Calculated properties

compound	space group	theory	computed band gap [eV]	measured
Li4CaMg2Si2N6	C2/m	HSE06 hybrid DFT	4.5	-
rhombohedral BiRbO₃	R3̄, rhombohedral	HSE06 hybrid DFT	2.6	-
orthorhombic GeSe₂	Fdd2, orthorhombic	G0W0 with spin-orbit coupling	2.9	GeSe2 (amorphous): optical gap 2.2 eV (optical absorption)
orthorhombic SnBa₂S₄	Pnma, orthorhombic	HSE06 hybrid DFT	3.2	-
trigonal Y₆Ge₂RuS₁₄	P3, trigonal	r2SCANh	2.1	-
monoclinic SnSrTe₂	Pm, monoclinic	HSE06 hybrid DFT	1.0	-
triclinic In₂Be₁₅Ge₁₅N₃₂	P1, triclinic	r2SCANh	4.2	-
HgZr(BO3)2	R-3	r2SCAN meta-GGA	3.0	-